Relaxed structures from a DFT study of these cases, among others:
- the reaction Al* + F* + H2(g) → AlH* + HF(g) at a top Al atom (originally bonded to 6 F) on α-AlF3(01-12) at its sixfold site
- the reaction AlH* + 2 F* → Al vacancy + AlHF2(g) at a top Al atom (originally bonded to 6 F) on α-AlF3(01-12) at its sixfold site
- the reaction Al* + 3 F* → Al vacancy + AlF3(g) at a top Al atom (originally bonded to 6 F) on α-AlF3(01-12) at its sixfold site
- the reaction Al* + 3 F* + H2(g) → Al vacancy + AlHF2(g) + HF(g) at a top Al atom (originally bonded to 6 F) on α-AlF3(01-12) at its sixfold site
- the vacancy left by removing a top Al atom (originally bonded to 6 F) and 3 F on α-AlF3(01-12) at its sixfold site
- the etch reaction AlF3(s) + H2(g) → AlHF2(g) + HF(g) of bulk AlF3 (R-3c)
- gaseous AlHF2
- the reaction Al* + F* + SiH4(g) → AlH* + SiH3F(g) at a top Al atom (originally bonded to 6 F) on α-AlF3(01-12) at its sixfold site

They can include metastable forms and reference structures, such as a clean host or a free molecule. Learned potentials proposed many of the starting structures, and made any amorphous part.

A slab (Al48F143H), relaxed in r2SCAN+rVV10 with the first 56 atoms held:
192
Lattice="13.872 0 0 0.5614 13.8607 0 0 0 30" pbc="T T F"
F 6.68 0.451 6
F 13.616 0.451 6.001
F 3.353 3.916 6
F 10.285 3.914 6.001
F 6.958 7.379 6.001
F 13.898 7.383 6
F 3.633 10.847 6
F 10.57 10.849 6
F 1.965 0.369 7.363
F 8.901 0.369 7.363
F 3.991 1.794 7.396
F 10.927 1.794 7.397
F 5.574 3.834 7.363
F 12.509 3.834 7.362
F 0.663 5.26 7.395
F 7.6 5.259 7.396
F 2.246 7.3 7.363
F 9.181 7.299 7.362
F 4.272 8.725 7.396
F 11.207 8.725 7.395
F 5.854 10.765 7.363
F 12.791 10.765 7.363
F 0.944 12.19 7.396
F 7.88 12.19 7.396
Al 0.153 0.141 7.579
Al 7.089 0.141 7.579
Al 3.762 3.606 7.579
Al 10.697 3.606 7.58
Al 0.434 7.072 7.579
Al 7.37 7.071 7.579
Al 4.042 10.536 7.579
Al 10.978 10.537 7.579
Al 3.605 0.18 7.966
Al 10.541 0.18 7.967
Al 0.277 3.646 7.966
Al 7.214 3.645 7.967
Al 3.886 7.111 7.966
Al 10.822 7.111 7.965
Al 0.559 10.576 7.966
Al 7.494 10.576 7.966
F 6.93 1.913 8.076
F 13.866 1.913 8.076
F 2.002 3.298 8.083
F 8.938 3.297 8.086
F 3.603 5.378 8.076
F 10.539 5.378 8.075
F 5.611 6.763 8.085
F 12.546 6.763 8.082
F 7.211 8.843 8.075
F 14.147 8.843 8.077
F 2.283 10.227 8.084
F 9.219 10.228 8.083
F 3.883 12.308 8.076
F 10.819 12.308 8.077
F 5.891 13.693 8.084
F 12.827 13.693 8.084
F 4.14 3.339 9.423
F 11.076 3.339 9.423
F 0.812 6.804 9.423
F 7.748 6.804 9.424
F 4.421 10.269 9.424
F 11.357 10.271 9.424
F 1.092 13.734 9.424
F 8.029 13.734 9.423
F 3.294 0.603 9.616
F 10.236 0.597 9.622
F 6.901 4.069 9.616
F 13.837 4.069 9.615
F 3.575 7.534 9.616
F 10.511 7.532 9.615
F 7.183 10.998 9.615
F 14.12 10.999 9.616
F 5.458 0.596 10.878
F 12.394 0.596 10.89
F 0.669 2.015 10.881
F 7.604 2.015 10.881
F 2.131 4.062 10.876
F 9.066 4.062 10.877
F 4.277 5.48 10.883
F 11.213 5.479 10.882
F 5.739 7.527 10.88
F 12.675 7.525 10.88
F 0.95 8.944 10.88
F 7.885 8.944 10.882
F 2.412 10.992 10.879
F 9.347 10.991 10.879
F 4.559 12.41 10.883
F 11.495 12.41 10.894
Al 0.274 0.275 11.142
Al 7.211 0.275 11.139
Al 3.882 3.741 11.141
Al 10.818 3.74 11.14
Al 0.555 7.205 11.141
Al 7.491 7.206 11.141
Al 4.164 10.671 11.142
Al 11.1 10.671 11.142
Al 0.417 3.743 11.35
Al 3.746 0.279 11.352
Al 10.683 0.278 11.371
Al 7.353 3.744 11.351
Al 4.026 7.209 11.352
Al 10.962 7.208 11.352
Al 0.699 10.673 11.351
Al 7.634 10.674 11.351
F 3.495 2.042 11.614
F 10.43 2.044 11.617
F 5.599 3.42 11.611
F 12.536 3.42 11.611
F 7.103 5.507 11.615
F 14.04 5.507 11.614
F 2.272 6.885 11.611
F 9.208 6.884 11.611
F 3.776 8.972 11.615
F 10.713 8.97 11.614
F 5.88 10.349 11.611
F 12.818 10.347 11.611
F 7.384 12.437 11.613
F 14.322 12.435 11.615
F 2.554 13.815 11.611
F 9.487 13.816 11.615
F 6.901 0.741 12.874
F 13.848 0.74 12.877
F 3.574 4.204 12.877
F 10.509 4.207 12.876
F 7.186 7.668 12.879
F 14.121 7.669 12.878
F 3.86 11.135 12.879
F 10.791 11.13 12.877
F 4.134 0.006 13.072
F 11.062 0.017 13.093
F 0.812 3.472 13.067
F 7.744 3.475 13.069
F 4.416 6.935 13.07
F 11.35 6.931 13.071
F 1.094 10.393 13.067
F 8.02 10.396 13.069
F 2.125 0.629 14.433
F 9.048 0.627 14.446
F 4.267 2.141 14.409
F 11.21 2.151 14.443
F 5.726 4.098 14.411
F 12.667 4.107 14.403
F 0.942 5.607 14.414
F 7.872 5.606 14.425
F 2.402 7.56 14.415
F 9.337 7.556 14.422
F 4.547 9.07 14.41
F 11.489 9.064 14.406
F 6.01 11.022 14.429
F 12.95 11.016 14.407
F 1.232 12.531 14.394
F 8.154 12.531 14.398
Al 0.383 0.408 14.525
Al 7.31 0.408 14.521
Al 3.984 3.878 14.526
Al 10.924 3.884 14.524
Al 0.659 7.344 14.527
Al 7.593 7.344 14.53
Al 4.267 10.808 14.529
Al 11.206 10.799 14.523
Al 3.889 0.395 14.918
Al 0.555 3.86 14.909
Al 7.488 3.857 14.912
Al 4.164 7.325 14.914
Al 11.103 7.325 14.915
Al 0.84 10.791 14.907
Al 7.778 10.789 14.912
Al 10.821 0.396 14.982
F 5.686 0.082 15.096
F 12.64 0.074 15.106
F 0.251 2.059 15.121
F 7.177 2.058 15.119
F 2.357 3.556 15.099
F 9.292 3.561 15.097
F 3.86 5.524 15.131
F 10.799 5.525 15.138
F 5.965 7.023 15.099
F 12.904 7.019 15.098
F 0.536 8.989 15.133
F 7.468 8.989 15.134
F 2.64 10.483 15.099
F 9.575 10.471 15.087
F 11.081 12.432 15.143
F 4.141 12.455 15.135
F 3.607 0.817 16.499
H 10.563 0.769 16.486
F 0.254 4.273 16.489
F 7.196 4.265 16.495
F 3.872 7.746 16.493
F 10.815 7.751 16.494
F 0.546 11.223 16.484
F 7.501 11.219 16.492

A slab (Al48F143H), relaxed in r2SCAN+rVV10 with the first 56 atoms held:
192
Lattice="13.872 0 0 0.5614 13.8607 0 0 0 30" pbc="T T F"
F 6.68 0.451 6
F 13.616 0.451 6.001
F 3.353 3.916 6
F 10.285 3.914 6.001
F 6.958 7.379 6.001
F 13.898 7.383 6
F 3.633 10.847 6
F 10.57 10.849 6
F 1.965 0.369 7.363
F 8.901 0.369 7.363
F 3.991 1.794 7.396
F 10.927 1.794 7.397
F 5.574 3.834 7.363
F 12.509 3.834 7.362
F 0.663 5.26 7.395
F 7.6 5.259 7.396
F 2.246 7.3 7.363
F 9.181 7.299 7.362
F 4.272 8.725 7.396
F 11.207 8.725 7.395
F 5.854 10.765 7.363
F 12.791 10.765 7.363
F 0.944 12.19 7.396
F 7.88 12.19 7.396
Al 0.153 0.141 7.579
Al 7.089 0.141 7.579
Al 3.762 3.606 7.579
Al 10.697 3.606 7.58
Al 0.434 7.072 7.579
Al 7.37 7.071 7.579
Al 4.042 10.536 7.579
Al 10.978 10.537 7.579
Al 3.605 0.18 7.966
Al 10.541 0.18 7.967
Al 0.277 3.646 7.966
Al 7.214 3.645 7.967
Al 3.886 7.111 7.966
Al 10.822 7.111 7.965
Al 0.559 10.576 7.966
Al 7.494 10.576 7.966
F 6.93 1.913 8.076
F 13.866 1.913 8.076
F 2.002 3.298 8.083
F 8.938 3.297 8.086
F 3.603 5.378 8.076
F 10.539 5.378 8.075
F 5.611 6.763 8.085
F 12.546 6.763 8.082
F 7.211 8.843 8.075
F 14.147 8.843 8.077
F 2.283 10.227 8.084
F 9.219 10.228 8.083
F 3.883 12.308 8.076
F 10.819 12.308 8.077
F 5.891 13.693 8.084
F 12.827 13.693 8.084
F 4.139 3.339 9.424
F 11.078 3.339 9.423
F 0.812 6.804 9.424
F 7.749 6.803 9.422
F 4.42 10.27 9.424
F 11.358 10.271 9.424
F 1.088 13.737 9.428
F 8.025 13.736 9.425
F 3.297 0.6 9.618
F 10.234 0.606 9.615
F 6.901 4.069 9.616
F 13.839 4.066 9.616
F 3.575 7.532 9.616
F 10.512 7.534 9.615
F 7.184 10.998 9.615
F 14.121 10.998 9.617
F 5.459 0.598 10.891
F 12.392 0.595 10.901
F 0.666 2.013 10.888
F 7.606 2.016 10.879
F 2.13 4.059 10.882
F 9.068 4.064 10.874
F 4.276 5.478 10.884
F 11.215 5.48 10.88
F 5.739 7.526 10.879
F 12.676 7.527 10.879
F 0.951 8.944 10.884
F 7.886 8.943 10.875
F 2.412 10.991 10.883
F 9.35 10.992 10.877
F 4.559 12.409 10.885
F 11.497 12.411 10.887
Al 0.275 0.274 11.149
Al 7.209 0.275 11.146
Al 3.883 3.739 11.143
Al 10.817 3.742 11.14
Al 0.555 7.205 11.142
Al 7.491 7.205 11.14
Al 4.165 10.67 11.143
Al 11.1 10.67 11.142
Al 10.674 0.28 11.349
Al 7.636 10.671 11.35
Al 3.746 0.277 11.357
Al 0.417 3.743 11.354
Al 7.355 3.744 11.351
Al 4.027 7.207 11.353
Al 10.963 7.209 11.351
Al 0.699 10.672 11.354
F 3.494 2.04 11.616
F 10.427 2.043 11.612
F 5.601 3.419 11.612
F 12.534 3.42 11.612
F 7.103 5.508 11.612
F 14.039 5.506 11.615
F 2.272 6.883 11.611
F 9.209 6.884 11.61
F 3.776 8.971 11.616
F 10.713 8.972 11.614
F 5.882 10.346 11.609
F 12.817 10.349 11.612
F 7.384 12.433 11.614
F 14.321 12.436 11.618
F 2.554 13.814 11.615
F 9.489 13.809 11.6
F 6.94 0.739 12.882
F 13.848 0.736 12.889
F 3.576 4.201 12.88
F 10.511 4.207 12.877
F 7.185 7.671 12.876
F 14.123 7.669 12.88
F 3.861 11.134 12.879
F 10.797 11.134 12.879
F 4.134 0.003 13.076
F 11.015 0.008 13.083
F 0.805 3.468 13.073
F 7.754 3.478 13.066
F 4.417 6.933 13.07
F 11.356 6.932 13.067
F 1.085 10.4 13.074
F 8.033 10.38 13.061
F 4.266 2.134 14.414
F 11.153 2.132 14.404
F 5.732 4.082 14.408
F 12.659 4.065 14.425
F 0.93 5.6 14.409
F 7.872 5.608 14.411
F 2.403 7.547 14.419
F 9.34 7.556 14.409
F 4.545 9.066 14.412
F 11.49 9.065 14.397
F 6.02 11.01 14.402
F 12.945 11.019 14.434
F 1.201 12.533 14.415
F 8.191 12.513 14.372
Al 0.377 0.408 14.542
Al 7.388 0.401 14.533
F 2.127 0.606 14.463
H 9.036 0.579 14.479
Al 3.989 3.871 14.529
Al 10.915 3.879 14.528
Al 0.66 7.339 14.529
Al 7.596 7.344 14.526
Al 4.277 10.804 14.527
Al 11.203 10.799 14.528
Al 3.921 0.385 14.924
Al 10.791 0.385 14.915
Al 0.558 3.855 14.917
Al 7.492 3.861 14.915
Al 4.168 7.32 14.916
Al 11.104 7.326 14.909
Al 0.842 10.786 14.92
Al 7.784 10.787 14.902
F 5.732 0.09 15.077
F 12.601 0.106 15.099
F 0.257 2.055 15.14
F 7.238 2.06 15.119
F 2.359 3.555 15.099
F 9.293 3.579 15.113
F 3.87 5.517 15.133
F 10.809 5.528 15.128
F 5.968 7.023 15.096
F 12.904 7.023 15.1
F 0.542 8.986 15.134
F 7.475 8.987 15.135
F 2.644 10.494 15.094
F 9.581 10.467 15.098
F 4.173 12.446 15.14
F 11.069 12.447 15.134
F 3.651 0.802 16.507
F 10.446 0.822 16.477
F 0.263 4.28 16.495
F 7.182 4.284 16.491
F 3.874 7.742 16.494
F 10.807 7.755 16.486
F 0.558 11.211 16.501
F 7.489 11.23 16.475
